Computed values

compound  system  theory  remark  result
Ti(N(CH3)2)Cl2 adsorbed on Si-terminated C54-TiSi2(111)  -  RPBE//rev-vdW-DF2  the same calculation in rev-vdW-DF2 missed its lab check  E_form (ref. Ti(s), CH₄(g), NH₃(g), HCl(g), H₂(g)) -1.05 eV
Rh(C₂H₄)(acac) adsorbed on the Rh(211) surface  acac: acetylacetonate  rev-vdW-DF2  this method missed its lab check  formation energy relative to Rh(s), CH₄(g), H₂O(g) and H₂(g) 5.11 eV
an interstitial N2 molecule in amorphous InGaZnO4 of low density (5.24 g/cm³)  at a site beside a void where it rests at charge 0 as an N2 molecule, with N bonded to no metal, and N bonded to Zn at 2.41 Å, Fermi level at the conduction band minimum, against N2 gas  HISS  a learned potential made the glass; not checked against measurements; without dispersion; one site in one model  ΔEf (charge 0) 0.00 eV
TaCp(CO) adsorbed on Al-terminated Al3Ta(110)  -  RPBE//rev-vdW-DF2  the same calculation in rev-vdW-DF2 missed its lab check  formation energy relative to Ta(s), CH₄(g), H₂O(g) and H₂(g) 7.37 eV